Relaxed structures from a DFT study of interstitial O near the interface of amorphous Al2O3 on amorphous SiO2

They can include metastable forms and reference structures, such as a clean host or a free molecule. Learned potentials proposed many of the starting structures, and made any amorphous part.

A periodic cell (Al52O149Si35, net moment 2 μB), relaxed in r2SCAN:
236
Lattice="11 0 0 0 11 0 0 0 24.3453" pbc="T T T"
Al 5.364 1.039 0.102
Al 2.47 2.863 0.147
Al 1.843 8.969 0.081
Si 9.009 5.482 0.31
Si 7.017 7.577 0.292
O 3.824 8.922 0.255
O 0.942 2.054 0.362
O 3.038 6.075 0.365
O 4.115 2.216 0.477
Al 6.102 4.978 0.5
O 10.904 9.476 0.536
O 2.159 10.659 0.645
Al 0.401 0.312 0.78
Al 10.472 2.918 0.813
O 7.743 4.54 1.114
Al 9.926 8.011 1.116
O 9.661 1.387 1.205
O 5.986 6.667 1.22
O 8.076 8.431 1.23
Al 3.64 10.232 1.538
O 5.109 0.227 1.718
O 9.522 6.257 1.685
O 1.81 8.106 1.665
O 2.598 3.588 1.809
Al 2.412 6.467 1.917
O 5.48 4.177 1.968
Al 4.211 3.018 2.122
O 10.829 3.617 2.423
Al 8.556 1.256 2.558
O 0.513 10.914 2.62
O 10.49 8.497 2.701
O 1.169 5.588 2.842
O 7.509 10.867 2.795
Al 7.134 4.184 2.869
Al 10.331 5.286 2.908
Al 5.408 6.834 2.95
Al 7.438 9.113 2.864
Al 1.178 9.253 2.913
O 7.146 2.328 2.99
O 5.843 8.492 3.082
Al 5.936 0.913 3.221
Al 1.492 3.724 3.187
O 3.654 6.536 3.249
O 3.02 9.95 3.162
O 4.447 2.089 3.614
O 8.747 4.539 3.662
O 6.356 5.618 3.924
Al 0.297 0.92 4
O 9.57 1.418 4.013
O 1.599 2.073 3.991
O 8.397 8.392 4.136
O 10.218 6.257 4.378
Al 10.194 8.019 4.39
O 2.704 4.147 4.457
O 0.98 8.579 4.568
Al 3.872 10.312 4.65
O 5.551 10.899 4.664
Al 3.05 5.809 4.819
Al 3.162 2.397 4.978
O 10.769 3.404 5.447
Al 9.186 5.154 5.401
Al 9.37 2.357 5.49
O 0.23 10.933 5.52
O 3.005 0.564 5.587
O 3.588 8.834 5.612
O 4.434 5.723 5.838
Al 6.252 5.939 5.77
Al 7.888 8.217 5.834
O 8.321 3.655 6.036
O 8.031 6.378 5.995
Al 1.907 8.363 5.996
O 7.984 10.054 6.128
Al 6.505 0.049 6.21
O 2.02 6.625 6.176
O 6.13 7.721 6.223
O 9.841 8.347 6.237
Al 9.699 10.43 6.497
Al 1.622 0.185 6.598
O 6.574 1.681 6.62
O 3.545 2.994 6.685
O 9.482 1.241 6.815
O 10.313 5.503 6.787
Al 4.743 8.544 6.901
Al 0.007 3.946 7.076
O 6.114 4.625 7.065
Al 7.096 3.184 7.183
Al 4.354 4.574 7.287
O 5.613 10.017 7.263
O 1.712 9.549 7.366
O 1.279 1.491 7.712
O 1.579 4.261 7.698
Al 9.835 6.95 7.659
Al 1.862 5.975 7.9
O 10.145 10.481 8.233
Al 2.548 2.827 8.263
Al 10.527 1.323 8.377
O 10.14 3.129 8.407
O 3.574 5.894 8.365
O 0.475 7.006 8.494
O 4.006 8.769 8.534
O 8.765 8.135 8.561
O 8.715 5.71 8.778
O 7.367 3.304 8.983
O 4.265 3.617 8.988
Al 2.44 9.407 9.028
Al 5.724 9.631 9.008
Al 8.946 9.725 9.273
O 7.336 10.409 9.344
Al 8.983 4.062 9.375
Al 7.739 7.011 9.438
O 5.07 0.144 9.72
O 6.223 7.941 9.653
O 1.926 2.754 9.945
Al 5.835 3.661 9.861
O 2.438 10.885 9.971
O 10.847 1.05 10.208
Al 3.729 5.359 10.158
O 1.763 5.483 10.166
Al 0.686 6.912 10.275
O 1.905 8.24 10.331
O 5.623 5.303 10.422
Al 6.682 0.666 10.532
Al 1.599 1.265 10.829
O 8.306 1.256 10.938
O 9.782 4.172 10.921
O 9.523 9.891 10.885
O 5.922 2.42 11.133
O 4.009 6.893 11.145
Al 4.041 10.852 11.109
Si 9.658 0.441 11.238
O 7.782 6.762 11.172
O 10.32 7.281 11.215
Al 1.515 3.981 11.278
Al 5.863 6.99 11.254
Si 2.942 8.012 11.646
O 3.321 4.172 11.694
O 3.696 9.357 11.896
O 3.117 1.033 12.039
O 5.827 10.924 11.954
O 0.95 2.392 12.209
Si 9.055 7.098 12.182
O 7.597 3.992 12.276
Si 9.178 4.309 12.422
Si 6.436 2.971 12.632
O 0.905 4.993 12.595
O 10.186 0.653 12.749
O 2.008 7.403 12.794
O 6.009 7.772 12.824
O 9.264 5.772 13.079
O 8.575 8.263 13.19
Si 10.8 2.037 13.34
Si 3.699 4.032 13.293
O 9.749 3.227 13.444
O 5.304 3.875 13.354
Si 6.084 0.246 13.522
O 6.848 1.694 13.541
Si 1.646 6.004 13.579
Si 3.228 1.111 13.679
Si 7.074 8.415 13.843
O 3.101 2.691 14.009
O 3.069 5.317 14.057
O 4.63 0.498 14.186
O 6.875 10.019 14.164
O 2.077 0.174 14.312
O 0.691 6.426 14.786
O 0.186 1.768 14.877
O 7.018 7.713 15.3
Si 1.084 0.597 15.529
O 0.214 10.392 16.118
Si 10.98 6.495 16.217
O 9.766 5.429 16.385
O 10.384 7.978 16.482
O 2.017 1.229 16.666
Si 6.836 7.781 16.9
O 1.103 6.165 17.317
O 5.394 7.155 17.288
Si 10.681 9.364 17.254
O 7.02 9.353 17.381
O 8.092 1.129 17.577
O 1.618 3.614 17.621
O 7.82 6.698 17.595
Si 8.814 5.436 17.705
O 8.124 3.946 17.826
O 3.075 8.001 17.834
Si 1.861 2.082 18.012
O 9.397 9.942 18.025
Si 7.91 10.547 18.099
Si 1.847 5.087 18.238
O 3.429 5.452 18.237
Si 4.176 6.904 18.291
O 0.745 9.109 18.429
Si 7.943 2.484 18.528
O 0.657 1.422 18.902
O 3.21 1.928 18.89
Si 2.257 8.894 18.887
O 3.007 10.313 18.896
O 9.729 5.818 18.985
O 6.454 2.272 19.166
O 7.239 10.779 19.577
O 1.144 5.102 19.71
Si 3.315 0.592 19.81
O 8.984 2.442 19.797
O 4.611 7.131 19.849
Si 6.295 0.986 20.162
Si 10.687 5.577 20.26
O 2.301 8.15 20.33
O 4.796 0.467 20.35
Si 0.629 1.068 20.498
O 10.516 10.935 20.819
O 2.144 0.667 20.947
Si 3.601 7.507 21.08
Si 9.662 2.976 21.182
O 9.846 4.554 21.179
O 10.924 6.803 21.248
O 0.159 2.373 21.313
O 6.672 1.482 21.629
O 3.305 6.237 22.013
O 4.273 8.686 21.956
O 9.834 8.856 22.241
Si 9.955 10.443 22.27
O 8.827 2.562 22.501
Si 10.882 7.669 22.588
O 8.491 10.976 22.69
Si 7.742 1.403 22.814
O 1.354 8.182 22.988
O 2.586 3.994 23.216
Si 3.498 5.319 23.344
Si 4.826 9.261 23.333
O 4.969 10.841 23.299
O 0.039 10.986 23.352
O 5.077 4.935 23.493
O 6.256 8.543 23.648
O 7.79 6.352 23.869
O 10.212 6.98 23.938
O 6.969 1.632 24.208
O 9.979 4.294 24.224

A periodic cell (Al52O149Si35, charge -2), relaxed in r2SCAN:
236
Lattice="11 0 0 0 11 0 0 0 24.3453" pbc="T T T"
Al 5.382 1.011 0.117
Al 1.766 8.92 0.103
Al 2.518 2.864 0.182
Si 9.119 5.497 0.313
Si 7.072 7.558 0.293
O 3.898 8.87 0.295
O 3.066 6.069 0.366
O 1.016 2.053 0.462
O 4.162 2.203 0.509
Al 6.208 4.974 0.513
O 0 9.384 0.493
Al 0.428 0.25 0.644
O 2.203 10.615 0.575
Al 10.531 2.919 0.848
Al 10.009 8.051 1.123
O 9.629 1.438 1.182
O 7.845 4.547 1.151
O 6.047 6.661 1.232
O 8.122 8.417 1.228
Al 3.647 10.193 1.52
O 5.13 0.187 1.718
O 9.657 6.256 1.689
O 1.84 8.073 1.705
O 2.693 3.652 1.812
Al 2.457 6.442 1.931
O 5.572 4.178 1.981
Al 4.287 3.039 2.135
O 10.915 3.648 2.427
Al 8.569 1.264 2.542
O 0.51 10.933 2.56
O 10.44 8.524 2.75
O 7.535 10.855 2.79
Al 7.233 4.18 2.901
Al 7.476 9.101 2.854
Al 1.114 9.262 2.863
O 7.15 2.304 2.998
Al 10.362 5.278 2.99
O 1.283 5.605 2.986
Al 5.464 6.828 2.951
O 5.877 8.493 3.082
O 3.017 9.975 3.146
Al 5.959 0.89 3.206
Al 1.556 3.732 3.171
O 3.723 6.533 3.234
O 4.482 2.074 3.616
O 8.796 4.465 3.723
Al 0.316 0.943 3.942
O 1.656 2.055 3.944
O 9.582 1.414 3.998
O 6.38 5.636 3.961
O 8.381 8.389 4.167
O 10.248 6.276 4.432
Al 10.194 8.003 4.403
O 2.777 4.109 4.468
O 0.971 8.637 4.555
Al 3.868 10.327 4.619
Al 3.021 5.803 4.741
O 5.557 10.894 4.666
Al 3.18 2.383 4.963
Al 9.143 5.206 5.365
Al 9.394 2.384 5.455
O 10.875 3.278 5.505
O 0.226 10.967 5.504
O 3.021 0.568 5.599
O 3.58 8.853 5.597
O 4.386 5.752 5.841
Al 6.218 5.954 5.765
Al 7.867 8.235 5.841
Al 1.899 8.382 5.952
O 8.362 3.669 6.093
O 8.021 6.407 6.076
O 1.989 6.642 6.121
Al 6.488 0.064 6.211
O 6.11 7.734 6.234
O 7.963 10.062 6.159
O 9.835 8.368 6.255
Al 9.692 10.444 6.466
Al 1.613 0.198 6.573
O 6.53 1.69 6.656
O 3.524 2.989 6.712
O 9.448 1.246 6.799
O 10.292 5.472 6.795
Al 4.721 8.56 6.881
Al 10.972 3.924 7.082
O 6.079 4.625 7.062
Al 7.089 3.195 7.172
Al 4.311 4.591 7.26
O 5.589 10.031 7.266
O 1.702 9.552 7.351
Al 9.789 6.935 7.611
O 1.272 1.466 7.74
O 1.539 4.263 7.73
Al 1.811 5.986 7.792
O 10.122 10.483 8.22
Al 10.499 1.314 8.348
Al 2.51 2.831 8.259
O 10.128 3.108 8.438
O 3.5 5.905 8.355
O 0.449 6.988 8.476
O 3.992 8.769 8.533
O 8.746 8.122 8.566
O 8.689 5.695 8.8
O 7.34 3.301 8.989
O 4.222 3.657 9.017
Al 2.414 9.395 9.004
Al 5.697 9.626 8.996
Al 8.92 9.72 9.243
O 7.308 10.405 9.345
Al 8.962 4.049 9.372
Al 7.721 7.001 9.436
O 5.04 0.135 9.725
O 6.205 7.939 9.661
Al 5.81 3.667 9.85
O 1.911 2.742 9.961
O 2.411 10.858 9.984
Al 3.685 5.343 10.128
O 10.817 1.032 10.207
O 1.732 5.466 10.244
Al 0.663 6.889 10.242
O 1.878 8.227 10.317
O 5.605 5.304 10.428
Al 6.652 0.659 10.523
Al 1.565 1.247 10.814
O 9.75 4.152 10.933
O 9.488 9.874 10.866
O 8.272 1.241 10.952
O 5.897 2.422 11.133
O 3.985 6.88 11.131
Al 4.003 10.827 11.103
Si 9.629 0.422 11.227
O 7.766 6.756 11.175
Al 5.837 6.981 11.24
O 10.32 7.257 11.226
Al 1.5 3.962 11.304
Si 2.91 7.99 11.627
O 3.306 4.149 11.717
O 3.661 9.335 11.905
O 3.1 1.018 12.043
O 5.799 10.912 11.951
O 0.924 2.354 12.216
Si 9.044 7.079 12.176
O 7.568 3.99 12.302
Si 9.154 4.291 12.429
Si 6.409 2.962 12.631
O 10.149 0.623 12.746
O 0.889 4.925 12.665
O 1.989 7.368 12.782
O 5.988 7.764 12.816
O 9.248 5.757 13.083
O 8.562 8.244 13.191
Si 10.767 2.005 13.337
Si 3.679 4.018 13.308
O 9.716 3.196 13.446
O 5.284 3.855 13.378
Si 6.062 0.235 13.514
O 6.824 1.682 13.539
Si 1.633 5.983 13.59
Si 3.21 1.097 13.678
Si 7.057 8.404 13.83
O 3.08 2.674 14.023
O 3.062 5.308 14.079
O 4.612 0.482 14.19
O 6.862 10.01 14.152
O 2.061 0.161 14.318
O 0.686 6.446 14.791
O 0.147 1.732 14.876
O 6.987 7.711 15.29
Si 1.081 0.596 15.54
Si 10.972 6.505 16.221
O 0.245 10.385 16.162
O 9.756 5.438 16.372
O 10.373 7.986 16.487
O 2.022 1.274 16.64
Si 6.817 7.79 16.893
O 1.097 6.176 17.314
O 5.374 7.172 17.288
Si 10.681 9.358 17.285
O 7.015 9.363 17.361
O 8.082 1.138 17.563
O 1.623 3.638 17.63
O 7.802 6.703 17.574
Si 8.798 5.442 17.691
O 8.092 3.957 17.792
O 3.068 8.024 17.853
Si 1.863 2.1 18.007
O 9.385 9.949 18.019
Si 7.9 10.559 18.094
Si 1.832 5.109 18.258
O 3.415 5.477 18.257
Si 4.169 6.927 18.314
Si 7.922 2.498 18.515
O 0.724 9.068 18.467
O 0.666 1.428 18.877
O 3.223 1.934 18.866
Si 2.244 8.892 18.928
O 2.959 10.327 18.915
O 9.715 5.834 18.959
O 6.432 2.272 19.142
O 7.215 10.786 19.558
O 1.112 5.135 19.714
Si 3.295 0.614 19.816
O 8.963 2.487 19.767
O 4.626 7.15 19.857
Si 6.281 0.995 20.161
O 4.782 0.469 20.333
Si 10.652 5.621 20.266
O 2.321 8.131 20.354
Si 0.606 1.11 20.496
O 10.479 10.992 20.756
O 2.131 0.726 20.943
Si 3.623 7.492 21.121
O 0.158 2.474 21.22
Si 9.642 3.019 21.164
O 9.784 4.605 21.162
O 10.878 6.864 21.22
O 6.665 1.498 21.614
O 3.377 6.189 22.012
O 4.297 8.674 21.978
O 9.947 8.955 22.252
Si 10.022 10.556 22.292
O 8.803 2.587 22.463
Si 10.907 7.707 22.596
O 8.487 10.984 22.644
Si 7.748 1.403 22.803
O 1.426 8.088 22.974
O 0.036 0.307 23.237
O 2.664 3.957 23.22
O 5.015 10.808 23.305
Si 3.557 5.291 23.376
Si 4.864 9.226 23.37
O 5.142 4.928 23.529
O 6.308 8.505 23.625
O 7.826 6.31 23.887
O 10.2 6.972 23.902
O 6.969 1.637 24.189
O 10.051 4.281 24.208

A periodic cell (Al52O149Si35, charge +2), relaxed in r2SCAN:
236
Lattice="11 0 0 0 11 0 0 0 24.3453" pbc="T T T"
Al 2.135 8.791 0.03
Al 5.348 1.077 0.1
Al 2.386 2.826 0.1
O 10.405 9.944 0.212
O 0.867 1.937 0.297
O 2.954 6.164 0.31
Si 7.015 7.489 0.285
O 3.94 8.957 0.299
Si 8.819 5.289 0.434
O 4.01 2.16 0.458
Al 5.918 4.873 0.582
O 2.049 10.512 0.651
Al 10.436 2.879 0.833
Al 0.376 0.301 0.966
Al 9.863 7.948 1.125
O 7.577 4.45 1.169
O 5.952 6.599 1.198
O 8.037 8.379 1.231
O 9.627 1.375 1.268
O 1.776 8.082 1.62
Al 3.617 10.268 1.556
O 5.075 0.259 1.711
O 9.455 6.176 1.663
O 2.498 3.541 1.766
Al 2.338 6.421 1.907
Al 4.091 2.937 2.136
O 5.348 4.115 2.058
O 10.792 3.581 2.421
Al 8.502 1.248 2.607
O 10.489 8.504 2.631
O 0.486 10.871 2.69
Al 7.391 9.1 2.846
O 7.455 10.851 2.776
Al 10.265 5.243 2.934
O 1.12 5.561 2.853
Al 5.352 6.821 2.94
Al 1.196 9.213 2.906
O 7.08 2.299 3.048
Al 7.048 4.145 2.971
O 5.797 8.474 3.036
Al 5.889 0.893 3.24
Al 1.437 3.711 3.181
O 3.597 6.516 3.223
O 2.994 9.942 3.158
O 4.361 2.017 3.62
O 8.681 4.492 3.686
O 6.281 5.615 3.935
O 1.562 2.043 3.962
Al 0.249 0.904 4.066
O 9.52 1.371 4.051
O 8.374 8.399 4.109
Al 10.166 8.012 4.349
O 2.679 4.113 4.43
O 10.168 6.263 4.365
O 0.948 8.561 4.545
Al 3.829 10.309 4.664
O 5.514 10.87 4.671
Al 2.995 5.786 4.799
Al 3.11 2.368 4.984
Al 9.092 5.193 5.363
Al 9.335 2.325 5.522
O 10.817 3.26 5.478
O 2.953 0.551 5.598
O 3.538 8.828 5.609
O 0.2 10.905 5.559
O 4.37 5.715 5.842
Al 6.183 5.955 5.77
Al 7.851 8.219 5.811
O 7.965 6.391 6.001
Al 1.859 8.346 5.991
O 8.353 3.661 6.083
O 7.952 10.038 6.129
Al 6.484 0.042 6.207
O 1.969 6.604 6.151
O 6.075 7.74 6.184
O 9.813 8.335 6.22
Al 9.668 10.388 6.522
Al 1.592 0.156 6.636
O 6.582 1.695 6.558
O 3.5 2.979 6.68
O 10.265 5.466 6.74
O 9.436 1.203 6.847
Al 4.706 8.562 6.893
O 6.078 4.611 7.031
Al 10.965 3.914 7.078
Al 7.082 3.19 7.186
Al 4.321 4.553 7.286
O 5.581 10.031 7.267
O 1.685 9.514 7.379
Al 9.812 6.927 7.638
O 1.254 1.467 7.737
O 1.542 4.244 7.699
Al 1.833 5.958 7.867
Al 2.512 2.808 8.272
O 10.134 10.451 8.254
Al 10.504 1.297 8.4
O 10.117 3.102 8.421
O 3.536 5.875 8.362
O 0.449 6.965 8.478
O 3.991 8.756 8.534
O 8.756 8.113 8.559
O 8.709 5.685 8.765
O 7.34 3.299 8.977
O 4.244 3.598 8.971
Al 2.424 9.389 9.038
Al 5.707 9.618 9.009
Al 8.933 9.695 9.289
Al 8.967 4.04 9.388
Al 7.724 6.986 9.424
O 7.324 10.381 9.353
O 6.206 7.921 9.636
O 5.064 0.141 9.712
Al 5.809 3.646 9.86
O 1.908 2.737 9.952
O 2.43 10.871 9.972
O 10.844 1.022 10.227
Al 3.707 5.349 10.167
O 1.748 5.464 10.18
Al 0.666 6.892 10.261
O 1.886 8.219 10.328
O 5.602 5.294 10.406
Al 6.668 0.658 10.53
Al 1.596 1.247 10.842
O 8.302 1.249 10.909
O 9.794 4.166 10.922
O 9.488 9.882 10.911
O 5.918 2.409 11.129
O 3.992 6.882 11.146
Al 4.04 10.85 11.105
O 7.766 6.748 11.161
Al 5.845 6.977 11.241
O 10.303 7.283 11.197
Si 9.648 0.439 11.253
Al 1.504 3.955 11.28
Si 2.93 8.008 11.641
O 3.316 4.159 11.684
O 3.696 9.347 11.877
O 3.117 1.035 12.03
O 5.822 10.916 11.951
O 0.942 2.389 12.223
Si 9.041 7.096 12.171
O 7.605 3.98 12.252
Si 9.18 4.307 12.42
Si 6.444 2.965 12.624
O 0.908 5.024 12.571
O 10.156 0.662 12.765
O 2.002 7.418 12.805
O 6.009 7.777 12.802
O 9.263 5.775 13.069
O 8.566 8.267 13.17
O 5.316 3.878 13.338
Si 3.713 4.028 13.282
Si 10.791 2.037 13.36
Si 6.087 0.248 13.518
O 6.863 1.689 13.527
O 9.76 3.245 13.458
Si 1.67 6.014 13.581
Si 3.237 1.119 13.67
Si 7.071 8.422 13.83
O 3.106 2.698 14.003
O 3.088 5.32 14.036
O 4.637 0.508 14.181
O 6.874 10.019 14.159
O 2.082 0.186 14.295
O 0.718 6.387 14.797
O 0.182 1.761 14.893
O 7.014 7.706 15.277
Si 1.111 0.605 15.525
O 0.292 10.371 16.118
Si 0.036 6.49 16.236
O 9.859 5.395 16.444
O 10.407 7.967 16.448
O 2.049 1.25 16.651
Si 6.897 7.797 16.881
Si 10.742 9.337 17.229
O 1.181 6.236 17.337
O 5.461 7.205 17.332
O 7.119 9.369 17.339
O 7.872 6.691 17.545
O 8.182 1.137 17.566
O 1.829 3.69 17.582
Si 8.877 5.451 17.738
O 8.22 3.953 17.898
O 3.214 8.168 17.898
Si 2.056 2.156 17.961
O 9.494 9.95 18.02
Si 8.012 10.549 18.068
Si 1.911 5.151 18.265
O 3.47 5.584 18.346
Si 4.257 7.009 18.355
O 0.777 9.032 18.416
Si 8.056 2.47 18.546
O 3.458 1.928 18.742
O 0.886 1.611 18.985
O 9.753 5.925 19.019
Si 2.267 8.933 18.951
O 2.833 10.416 19.125
O 6.585 2.249 19.217
O 7.405 10.741 19.572
O 1.125 5.07 19.697
Si 3.489 0.703 19.805
O 9.116 2.371 19.807
O 4.707 7.222 19.913
O 4.959 0.353 20.245
Si 6.448 0.923 20.151
Si 10.694 5.594 20.285
O 2.316 8.09 20.335
Si 0.966 1.375 20.578
O 0.037 10.995 20.947
O 2.494 1.123 21.045
Si 3.63 7.512 21.101
Si 9.703 2.987 21.195
O 9.78 4.576 21.156
O 0.006 6.769 21.324
O 0.253 2.541 21.384
O 6.774 1.353 21.648
O 3.304 6.227 22.004
O 4.216 8.703 22.027
O 9.772 8.821 22.219
O 0.067 0.089 22.376
O 8.91 2.47 22.507
Si 10.952 7.727 22.591
Si 7.752 1.417 22.897
O 1.382 8.418 22.904
Si 9.814 10.173 23.047
O 8.432 10.951 23.078
O 2.457 4.012 23.224
Si 3.411 5.306 23.337
Si 4.925 9.262 23.331
O 5.091 10.832 23.307
O 4.965 4.849 23.536
O 6.3 8.445 23.59
O 7.882 6.317 23.886
O 10.466 7.162 24.028
O 6.897 1.808 24.209
O 9.856 4.221 24.25

A periodic cell (Al52O149Si35, charge +2), relaxed in r2SCAN:
236
Lattice="11 0 0 0 11 0 0 0 24.3453" pbc="T T T"
O 2.69 6.393 0.016
O 7.988 10.498 0.001
Al 2.394 8.273 0.111
Al 5.048 1.044 0.234
Al 2.446 3.099 0.202
Si 7.038 7.338 0.214
O 4.222 8.531 0.337
Si 8.808 5.087 0.438
O 1.088 2.024 0.578
Al 5.849 4.688 0.619
O 2.502 10.095 0.714
Al 1.178 0.24 0.837
O 3.836 2.201 0.78
Al 10.535 2.83 0.921
O 5.973 6.464 1.125
O 9.265 1.668 1.177
O 7.547 4.305 1.162
Al 9.742 7.699 1.292
O 7.979 8.183 1.283
O 2.598 4.21 1.597
O 9.491 5.966 1.664
O 1.729 7.772 1.7
O 5.095 0.139 1.771
Al 4.087 9.671 1.79
Al 2.275 6.016 1.905
O 5.339 4.095 2.181
Al 3.847 3.251 2.514
O 10.87 3.577 2.478
O 0.668 10.792 2.491
Al 8.425 1.277 2.641
O 10.417 8.558 2.598
O 5.578 8.541 2.71
O 7.468 10.827 2.703
Al 5.324 6.763 2.832
Al 7.282 9.095 2.779
Al 1.26 9.056 2.86
Al 7.035 4.115 3.033
Al 10.208 5.159 3.071
O 3.612 6.39 3.104
O 7.023 2.261 3.161
O 3.053 9.689 3.227
Al 5.791 0.904 3.263
O 1.15 5.489 3.339
O 4.342 1.957 3.656
Al 1.124 3.623 3.787
O 8.679 4.311 3.755
Al 0.308 0.704 3.938
O 9.641 1.372 3.911
O 6.343 5.71 3.875
O 1.57 1.905 4.031
O 8.208 8.422 4.078
O 2.882 3.919 4.213
O 9.923 6.346 4.29
Al 10.081 8.061 4.34
O 0.9 8.48 4.51
O 5.498 10.78 4.645
Al 2.874 5.718 4.678
Al 3.82 10.171 4.728
Al 3.174 2.191 5.031
Al 9.415 2.464 5.309
O 10.933 3.493 5.259
Al 8.988 5.284 5.388
O 0.211 10.794 5.46
O 2.97 0.434 5.632
O 4.295 5.633 5.702
Al 6.093 5.983 5.71
O 3.468 8.73 5.679
Al 7.778 8.258 5.815
O 7.864 6.439 6.048
Al 1.772 8.253 5.995
O 8.453 3.687 6.133
O 1.914 6.513 6.127
O 5.971 7.768 6.097
O 7.91 10.089 6.105
Al 6.429 0.049 6.214
O 9.739 8.39 6.159
Al 9.628 10.466 6.433
O 6.547 1.709 6.5
Al 1.548 0.081 6.617
O 9.57 1.312 6.62
O 3.472 2.935 6.64
O 10.242 5.553 6.676
O 6.053 4.586 6.91
Al 10.928 4.01 6.994
Al 4.643 8.516 6.958
Al 7.094 3.191 7.124
Al 4.296 4.534 7.2
O 5.527 10.01 7.252
O 1.609 9.457 7.385
O 1.523 4.226 7.616
Al 9.792 6.951 7.643
O 1.246 1.448 7.662
Al 1.837 5.929 7.905
Al 2.489 2.796 8.223
O 10.035 10.561 8.164
Al 10.499 1.36 8.315
O 10.115 3.154 8.334
O 3.575 5.895 8.274
O 0.438 6.982 8.447
O 8.733 8.158 8.517
O 3.949 8.78 8.581
O 8.699 5.724 8.733
O 7.331 3.325 8.916
O 4.235 3.61 8.907
Al 5.669 9.646 9.009
Al 2.368 9.386 9.051
Al 8.896 9.75 9.236
Al 8.955 4.072 9.332
O 7.284 10.422 9.306
Al 7.712 7.022 9.397
O 6.188 7.941 9.599
O 5.028 0.176 9.695
Al 5.798 3.654 9.806
O 1.903 2.744 9.901
O 1.76 5.468 10.04
O 2.386 10.882 9.957
Al 3.724 5.365 10.092
O 10.821 1.082 10.153
Al 0.654 6.881 10.236
O 1.855 8.214 10.338
O 5.598 5.304 10.35
Al 6.65 0.684 10.502
Al 1.565 1.268 10.809
O 9.512 9.92 10.829
O 8.283 1.274 10.878
O 9.783 4.179 10.866
O 5.906 2.424 11.084
O 7.744 6.75 11.122
O 3.974 6.878 11.113
O 10.274 7.283 11.128
Al 4.011 10.86 11.088
Si 9.641 0.471 11.189
Al 1.51 3.985 11.222
Al 5.834 6.984 11.214
O 3.313 4.173 11.629
Si 2.922 8.008 11.635
O 3.695 9.348 11.84
O 5.817 10.92 11.92
O 3.081 1.019 12.036
Si 9.029 7.101 12.116
O 0.945 2.423 12.176
O 7.603 3.986 12.207
Si 9.178 4.321 12.37
O 0.911 5.075 12.482
Si 6.444 2.97 12.579
O 10.179 0.686 12.7
O 2.013 7.448 12.828
O 5.991 7.768 12.78
O 9.252 5.787 13.024
O 8.566 8.296 13.089
Si 3.709 4.043 13.23
Si 10.798 2.06 13.311
O 5.313 3.884 13.289
O 9.761 3.262 13.412
Si 6.097 0.245 13.484
O 6.87 1.692 13.481
Si 1.652 6.016 13.539
Si 3.249 1.135 13.67
Si 7.08 8.409 13.775
O 3.112 2.718 13.973
O 3.074 5.322 13.992
O 6.86 10.002 14.135
O 4.658 0.53 14.159
O 2.14 0.228 14.4
O 0.198 1.794 14.849
O 0.7 6.339 14.783
O 7.118 7.639 15.204
Si 1.086 0.646 15.553
O 0.236 10.379 16.037
Si 0.078 6.464 16.245
O 9.93 5.347 16.537
O 10.463 7.943 16.502
O 1.882 1.248 16.813
Si 6.98 7.739 16.798
O 5.513 7.216 17.232
O 7.214 9.319 17.212
Si 10.797 9.356 17.204
O 1.26 6.243 17.319
O 8.152 1.107 17.624
O 7.908 6.636 17.552
O 1.918 3.701 17.694
Si 8.916 5.408 17.801
O 3.329 8.321 17.899
O 8.257 3.902 18.02
O 9.552 9.951 18.026
Si 8.044 10.477 18.01
Si 2.084 2.162 18.102
Si 2.011 5.202 18.27
O 3.551 5.685 18.333
Si 4.337 7.111 18.287
O 0.904 9.185 18.356
Si 8.137 2.404 18.649
O 3.557 1.913 18.759
Si 2.36 9.041 18.963
O 9.764 5.872 19.121
O 0.995 1.705 19.255
O 2.954 10.476 19.355
O 7.357 10.529 19.487
O 6.788 2.152 19.553
O 1.253 5.181 19.724
O 9.287 2.256 19.819
O 4.821 7.333 19.845
Si 3.616 0.809 19.944
Si 6.612 0.706 20.282
Si 10.792 5.535 20.31
O 2.362 8.101 20.304
O 5.057 0.45 20.488
Si 1.121 1.265 20.808
Si 3.714 7.532 21.008
O 0.769 10.706 21.146
O 2.7 1.379 21.188
O 10.072 4.395 21.181
Si 9.731 2.852 21.253
O 10.988 6.675 21.449
O 0.077 2.085 21.729
O 7.199 0.646 21.798
O 3.385 6.186 21.825
O 4.228 8.651 22.064
O 10.068 9.037 22.175
O 8.582 2.707 22.424
Si 0.342 9.995 22.502
Si 10.845 7.685 22.638
Si 7.551 1.632 22.986
O 1.307 8.581 22.957
O 2.392 4.061 23.138
Si 3.338 5.361 23.207
Si 5.019 9.143 23.358
O 6.453 8.352 23.474
O 5.027 10.723 23.46
O 4.829 4.864 23.625
O 0.197 10.816 23.83
O 8.632 0.469 23.889
O 7.97 6.178 23.869
O 6.418 2.045 24.02
O 10.421 7.282 24.107
O 9.94 4.122 24.252
